Formula; Symmetry; System; Theory; Remark; Result
K2MgCl4; I4/mmm, No. 139; -; r2SCAN+rVV10 and r2SCAN; -; "electron Fröhlich coupling constant 4.29; electron polaron binding energy 116 meV; electron-polaron mass m_pol 1.2 m_0; Frohlich coupling strength for holes 10.3; average LO phonon energy 25 meV"
BiSb3Se6; P21/m, No. 11; at 300 K; r2SCAN+rVV10; -; "grain-interior phonon thermal conductivity parallel to a at 100 nm grain size 0.44 W/(m·K); b-axis lattice thermal conductivity of a single 100 nm grain 0.94 W/(m·K); c-axis lattice thermal conductivity of a single 100 nm grain 0.23 W/(m·K)"
Li2SnTeO6; Pnn2, No. 34; -; DFT (r2SCAN); -; static dielectric constant 13.0
Lu3Ga5O12; Ia-3d, No. 230; -; DFT (r2SCAN); -; "mean linear CTE at 300 K 7.3 ppm/K; average linear CTE (300–1000 K) 8.6 ppm/K; coefficient of thermal expansion at 300 K in the full quasiharmonic approximation 7.5 ppm/K; average Gruneisen parameter at 300 K 1.39; rate of pressure rise with temperature at constant volume at 300 K 3.9 MPa/K; zero-point volume expansion 0.69 % of volume"
CaAl6(SO4)4(OH)12; R-3m, No. 166; -; r2SCAN and r2SCAN+rVV10; -; maximum polar-mode LO frequency ωLO 3668 cm-1
TiSn4O10; P-1; electrons; r2SCAN with spin–orbit coupling; -; "thermopower S with 1e+18 carriers/cm³ at 600 K -680 μV/K; thermopower S with 1e+19 carriers/cm³ at 600 K -482 μV/K; thermopower S with 1e+20 carriers/cm³ at 600 K -286 μV/K; thermopower S with 1e+21 carriers/cm³ at 600 K -101 μV/K"
CaLaFeTiO6; Pc; at 600 K; r2SCAN+U; -; "grain-interior phonon thermal conductivity parallel to a at 100 nm grain size 2.1 W/(m·K); b-axis lattice thermal conductivity of a single 100 nm grain 1.9 W/(m·K); c-axis lattice thermal conductivity of a single 100 nm grain 2.0 W/(m·K)"
NbOBr2; C2, No. 5; -; r2SCAN and r2SCAN+rVV10; signs depend on the cell's orientation; "63 component of the linear electro-optic tensor r 0.45 pm/V; 61 component of the linear electro-optic tensor r -0.36 pm/V"
MgZn2Te3; Cc, No. 9; -; r2SCAN and r2SCAN+rVV10; signs depend on the cell's orientation; "33 component of the linear electro-optic tensor r 3.60 pm/V; 11 component of the linear electro-optic tensor r -2.47 pm/V; 62 component of the linear electro-optic tensor r 2.46 pm/V; 21 component of the linear electro-optic tensor r 2.40 pm/V; 42 component of the linear electro-optic tensor r -1.76 pm/V; 23 component of the linear electro-optic tensor r -1.75 pm/V"
InSe3; P1; at 300 K; r2SCAN+rVV10; -; "κL along a 2.2 W/(m·K); phonon thermal conductivity along b 0.73 W/(m·K); lattice part of the thermal conductivity along c 1.1 W/(m·K)"
Ta2Te3; C2/m, No. 12; at 600 K; r2SCAN+rVV10; "metallic, and in good metals electrons carry most of the heat; by r2SCAN, their part is 3.4 W/(m K) at 300 K; the lattice part leaves out scattering by electrons, so may be too high"; "κL along a 0.46 W/(m·K); phonon thermal conductivity along b 4.0 W/(m·K); lattice part of the thermal conductivity along c 2.0 W/(m·K)"
AgHf2TeO8; Cmmm, No. 65; at 300 K; DFT (r2SCAN); -; "median mean free path (MFP) of heat-conducting phonons 42 nm; median speed of heat-carrying phonons 2.9 km s⁻¹; median τ of heat-carrying phonons 12 ps"
ferroelectric Sn2P2S6; -; p-type carriers; HSE06 with spin–orbit coupling; -; "thermopower S with 1e+18 carriers/cm³ at 900 K 748 μV/K; thermopower S with 1e+19 carriers/cm³ at 900 K 550 μV/K; thermopower S with 1e+20 carriers/cm³ at 900 K 352 μV/K; thermopower S with 1e+21 carriers/cm³ at 900 K 154 μV/K"
Bi4SnTe7; P-3m1, No. 164; -; r2SCAN+rVV10; -; "pressure dependence ∂νi/∂P of the highest-frequency vibration 2.3 cm-1/GPa; mode Grüneisen parameter γ(ω_max) 0.50; lowest mode Grüneisen constant from 50 cm-1 upwards 0.4; bulk modulus B 30 GPa"
glaucochroite (CaMnSiO4); -; -; r2SCAN+U and HSE06; -; static dielectric constant 8.3
ZnInGaO4; R3m, No. 160; In 3d core electrons, reference: indium, in space group 139; DFT (r2SCAN); -; "core-level binding energy referenced to the VBM 442.86 eV; shift in binding energy -1.04 eV; initial-state contribution to the core-level shift -2.79 eV; final-state screening contribution to the chemical shift 1.75 eV"
LaGaTiO5; C2/c, No. 15; p-type carriers; HSE06 with spin–orbit coupling; -; "thermopower S with 1e+18 carriers/cm³ at 600 K 781 μV/K; thermopower S with 1e+19 carriers/cm³ at 600 K 583 μV/K; thermopower S with 1e+20 carriers/cm³ at 600 K 385 μV/K; thermopower S with 1e+21 carriers/cm³ at 600 K 194 μV/K"
MnFeGaO4; Imma, No. 74; -; r2SCAN+U; without LO-TO splitting; highest phonon wavenumber at q = 0 (without LO–TO splitting) 666 cm-1
Ag2MgSiTe4; I-42m, No. 121; CB electrons; HSE06 with spin–orbit coupling; -; "(S²σ/τ)_max at T = 300 K 5.2 ×10¹⁰ W/(m K² s); (S²σ/τ)_max at T = 600 K 16 ×10¹⁰ W/(m K² s); (S²σ/τ)_max at T = 900 K 29 ×10¹⁰ W/(m K² s)"
SrSn3Te4; P4/mmm, No. 123; -; hybrid DFT (HSE06); -; "ε_inf 25.9; optical refractive index 5.09; linear birefringence 0.917; R (below Eg) 0.451; electronic dipole polarizability 56.7 Å³ per formula unit"
AgBiF4; P4/mmm, No. 123; -; DFT (r2SCAN); -; "square root of the c-axis mean-square displacement (MSD) of Ag at 298 K 0.105 Å; rms vibrational amplitude of silver in a direction perpendicular to c at 298 K 0.125 Å; square root of the c-axis mean-square displacement (MSD) of Bi at 298 K 0.107 Å; rms vibrational amplitude of bismuth in a direction perpendicular to c at 298 K 0.090 Å; square root of the c-axis mean-square displacement (MSD) of F at 298 K 0.120 Å; rms vibrational amplitude of fluorine in a direction perpendicular to c at 298 K 0.131 Å"
Gd2WO6; P212121; at 600 K; DFT (r2SCAN); -; "force from third-order IFCs as % of that from second-order IFCs at classical thermal displacements 21; four-phonon scattering as a percentage of all scattering of heat-carrying phonons 8; percent of lattice heat conduction due to interband phonon tunneling 32"
BiRhS; P213, No. 198; at 300 K; DFT (r2SCAN); -; "frequency at 50% cumulative lattice thermal conductivity 48 cm-1; frequency at 90% cumulative lattice thermal conductivity 67 cm-1"
Ba3Hf2O7; I4/mmm, No. 139; p-type carriers; HSE06 with spin–orbit coupling; -; "(S²σ/τ)_max at T = 300 K 26 ×10¹⁰ W/(m K² s); (S²σ/τ)_max at T = 600 K 37 ×10¹⁰ W/(m K² s); (S²σ/τ)_max at T = 900 K 41 ×10¹⁰ W/(m K² s)"